crystal & space group & case & theory & remark & ¹⁴N A-tensor eigenvalue of smallest magnitude [MHz] & nitrogen-14 hyperfine interaction tensor eigenvalue with the middle absolute value [MHz] & principal ¹⁴N hyperfine coupling constant of largest magnitude [MHz] & core spin-polarisation contribution to the ¹⁴N Fermi contact term [MHz] \\
\hline
wurtzite gallium nitride & P6$_{3}$mc & interstitial F paired with a Mn dopant on a Ga site, charge +1, spin 1, about Cs symmetry, nucleus: N with 1 Mn at 1.90 Å and 3 Ga at 1.97 to 2.10 Å, 1.9 Å from the atom with the most spin, mean of 2 alike & HSE06 & may be spin-contaminated & 0.75 & 2.07 & -14.1 & 5.87 \\
wurtzite aluminum nitride & - & Zn dopant on an Al site paired with an Y dopant on an Al site, charge +1, spin 1, about C1 symmetry, nucleus: N with 3 Al at 1.91 Å and 1 Zn at 2.19 Å, 3.31 Å from the atom with the most spin & HSE06 & - & -6.32 & -6.41 & 36.0 & -14.1 \\